Crystal, Case, Functional, Remark, Result
vacuum-separated ZrO₂ (011) slab containing 8 cation planes and constructed from the non-centrosymmetric orthorhombic structure (space group Pca2_1), "polar axis c, in-plane lattice relaxed, with areas as cut, with 1 × (OH⁻ added on the positive face and H⁺ added on the negative face) per 38 Å² cell", r2SCAN+rVV10, not checked against measurements, ⟨q_Bader⟩ of cations in cation layer 1 (numbered from the surface that P points to) 2.62 e; ⟨q_Bader⟩ of cations in cation layer 2 (numbered from the surface that P points to) 2.66 e; ⟨q_Bader⟩ of cations in cation layer 3 (numbered from the surface that P points to) 2.67 e; ⟨q_Bader⟩ of cations in cation layer 4 (numbered from the surface that P points to) 2.67 e; ⟨q_Bader⟩ of cations in cation layer 5 (numbered from the surface that P points to) 2.68 e; ⟨q_Bader⟩ of cations in cation layer 6 (numbered from the surface that P points to) 2.67 e
nonpolar o-phase (Pbcn) HfO₂ (111) film with 5 layers of metal ions and vacuum on both sides, "-1.5% biaxially strained bare slab, indexed to a 4.9 × 5.7 × 5.2 Å cell", r2SCAN+rVV10, "not checked against measurements; the film left that phase as it relaxed, and what it became depends on the search", cation Bader charge averaged over cation layer 1 on both sides (layer 1 = outermost) 2.61 e; cation Bader charge averaged over cation layer 2 on both sides (layer 1 = outermost) 2.65 e; cation Bader charge averaged over cation layer 3 on both sides (layer 1 = outermost) 2.64 e
freestanding (112)-oriented tetragonal Hf₀.₅Zr₀.₅O₂ (P42/nmc) thin film with a thickness of 8 cation layers, "Miller indices referred to a 3.6 × 3.6 × 5.2 Å cell, alternating Hf and Zr planes, under +1.5% biaxial strain, clean surfaces", r2SCAN+rVV10, not checked against measurements; it may have no barrier to the lower form; only metastable, cation Bader charge averaged over cation layer 1 on both sides (layer 1 = outermost) 2.58 e; cation Bader charge averaged over cation layer 2 on both sides (layer 1 = outermost) 2.64 e; cation Bader charge averaged over cation layer 3 on both sides (layer 1 = outermost) 2.68 e; cation Bader charge averaged over cation layer 4 on both sides (layer 1 = outermost) 2.67 e